At the DFT (r2SCAN) level, marcasite FeS2 (+2.4% [010] uniaxial strain, lateral dimensions fixed) shows a mean distance to the nearest neighbour of 2.229 Å, a shortest distance from Fe to its first shell of neighbours of 2.254 Å and a longest distance from Fe to its first shell of neighbours of 2.272 Å.

According to DFT-PBEsol, Ag2ZnSnSTe3 (space group Cm) (+2% equibiaxial strain in (001), other strain components zero) has a mean distance to the nearest neighbour of 2.554 Å, a shortest distance from Zn to its first shell of neighbours of 2.388 Å and a longest distance from Zn to its first shell of neighbours of 2.731 Å.

According to HSE06+D3, Zn3SiSe2F6 (space group P-3m1) (using the Zn3SiS2F6 cell parameters) has a mean distance to the nearest neighbour of 1.941 Å and a mean distance from the Se site to its 3 nearest neighbours of 2.293 Å.

According to DFT (r2SCAN), Ge2SnTe4 (space group C2/m) (-2.4% equibiaxial strain in (001), other strain components zero) has a mean distance to the nearest neighbour of 2.875 Å, a shortest distance from Te to its first shell of neighbours of 2.799 Å and a longest distance from Te to its first shell of neighbours of 3.059 Å.

According to DFT (r2SCAN), CaMg2Co (space group Cmcm) (using the CaMg2Ir cell parameters) has a mean distance to the nearest neighbour of 2.783 Å and a mean distance from the Co site to its 9 nearest neighbours of 2.818 Å.

At the hybrid DFT (HSE06) level, SbInO3 (space group Pnma) ([010], [001] shear strain component = +2.4%) shows a mean distance to the nearest neighbour of 2.053 Å, a shortest distance from Sb to its first shell of neighbours of 2.004 Å and a longest distance from Sb to its first shell of neighbours of 2.049 Å.

According to DFT (r2SCAN), Cd2InTaO6 (space group R3) (using the Mn2InTaO6 cell parameters) has a mean distance to the nearest neighbour of 2.013 Å and a mean distance from the Cd site to its first shell of neighbours of 2.248 Å.

According to DFT (r2SCAN), AlBSb2 (space group R3m) (+2.25% equibiaxial strain in (10-10), other strain components zero) has a mean distance to the nearest neighbour of 2.441 Å, a shortest distance from Sb to its first shell of neighbours of 2.312 Å and a longest distance from Sb to its first shell of neighbours of 2.744 Å.

At the DFT-PBEsol level, Pd4CuIn (space group F-43m) (on the lattice of Ni4CuIn) shows a mean distance to the nearest neighbour of 2.479 Å and a mean distance from the Pd site to its 6 nearest neighbours of 2.347 Å.

According to DFT (r2SCAN), Ta2Au (space group C2/m) (using the V2Au cell parameters) has a mean distance to the nearest neighbour of 2.623 Å and a mean distance from the Ta site to its first shell of neighbours of 2.774 Å.

According to DFT (r2SCAN), BaLuP2O8 (space group P-3m1) (+2% equibiaxial strain in (0001), other strain components zero) has a mean distance to the nearest neighbour of 1.708 Å, a shortest distance from Lu to its first shell of neighbours of 2.194 Å and a longest distance from Lu to its first shell of neighbours of 2.194 Å.

According to DFT (r2SCAN), SrV2MoO8 (space group C2/m) (-2.25% equibiaxial strain in (010), other strain components zero) has a mean distance to the nearest neighbour of 1.795 Å, a shortest distance from Mo to its first shell of neighbours of 1.949 Å and a longest distance from Mo to its first shell of neighbours of 1.961 Å.